Calculated properties

| Formula | Space group | Method | Result | lab value |
|---|---|---|---|---|
| orthorhombic Al4 Mo3 Ti9 | Pmm2 | r2SCAN meta-GGA | mass density 5.31 g/cm³; energy above the convex hull of competing phases 7 meV/atom; crystal binding energy relative to isolated atoms 4.93 eV per atom; DOS at E_F 0.85 per eV per atom | - |
| Al2Ge | Imma | r2SCAN meta-GGA | mass density 3.77 g/cm³; energy above the convex hull of competing phases 80 meV/atom; crystal binding energy relative to isolated atoms 3.61 eV per atom; DOS at E_F 0.31 per eV per atom | - |
| monoclinic In7 Si2 | P21/c | r2SCAN meta-GGA | mass density 6.15 g/cm³; crystal binding energy relative to isolated atoms 2.89 eV per atom; DOS at E_F 0.33 per eV per atom | - |
| triclinic As1 Hf1 La1 O6 | P-1 | r²SCAN+rVV10 | mass density 6.90 g/cm³; energy above the convex hull of competing phases 112 meV/atom; crystal binding energy relative to isolated atoms 6.40 eV per atom | - |
| alpha-Bi2O3 | P21/c | r2SCAN meta-GGA | mass density 9.53 g/cm³; crystal binding energy relative to isolated atoms 3.83 eV per atom | density = 9200 kg/m³ (monoclinic), cohesive energy = 1735.6 kJ/mol, or 3.5977 eV per atom (298 K, standard enthalpy of atomisation) |
| LaNbO3 | Pnma | r2SCAN meta-GGA | mass density 6.89 g/cm³; energy above the convex hull of competing phases 171 meV/atom; crystal binding energy relative to isolated atoms 6.84 eV per atom | - |
| orthorhombic O5 Ti1 Tl2 | Pnma | r²SCAN+U+rVV10 | mass density 8.39 g/cm³; energy above the convex hull of competing phases 80 meV/atom | - |
| monazite-type CaSeO4 | P21/c | r2SCAN meta-GGA | mass density 3.86 g/cm³; energy above the convex hull of competing phases 342 meV/atom; crystal binding energy relative to isolated atoms 4.14 eV per atom | CaSeO4 (tetragonal, I41/a): density = 3.93 g/cm³ |
| tetragonal Co2 K2 Li2 Na2 O5 | P42/mnm | r²SCAN+U | mass density 2.96 g/cm³; energy above the convex hull of competing phases 124 meV/atom | - |
| orthorhombic Ga1 In2 Mn1 Ti4 | Pmmm | r2SCAN meta-GGA | mass density 6.46 g/cm³; energy above the convex hull of competing phases 56 meV/atom; crystal binding energy relative to isolated atoms 3.98 eV per atom; DOS at E_F 0.71 per eV per atom | - |
| monoclinic Cu1 Mo1 Ni1 O5 | C2/c | r2SCAN meta-GGA | mass density 5.12 g/cm³; energy above the convex hull of competing phases 100 meV/atom; crystal binding energy relative to isolated atoms 5.02 eV per atom | - |
| hexagonal Be3 Mn2 Zr1 | P6/mmm | r2SCAN meta-GGA | mass density 5.02 g/cm³; energy above the convex hull of competing phases 114 meV/atom; crystal binding energy relative to isolated atoms 4.03 eV per atom; DOS at E_F 0.06 per eV per atom | - |
| fluorite CaF2 | - | r2SCAN meta-GGA | mass density 3.22 g/cm³; energy above the convex hull of competing phases -1359 meV/atom; crystal binding energy relative to isolated atoms 5.53 eV per atom | density = 3.1 g/cm³ (fluorite, specific gravity of mineral), cohesive energy = 370 kcal/mol (total bonding energy per mole of formula units) |
| monoclinic O4 S1 Ti1 | P21/c | r²SCAN+U+rVV10 | mass density 3.25 g/cm³; energy above the convex hull of competing phases 144 meV/atom | - |
| Zr3N4 | Pnma | r2SCAN meta-GGA | mass density 6.12 g/cm³; crystal binding energy relative to isolated atoms 6.81 eV per atom | Zr3N4 (phase not stated): density = 5.9 g/cm³ |
| CrNi2Ga2 | P2/m | r2SCAN meta-GGA | mass density 7.51 g/cm³; energy above the convex hull of competing phases 30 meV/atom; crystal binding energy relative to isolated atoms 3.99 eV per atom; DOS at E_F 0.35 per eV per atom | - |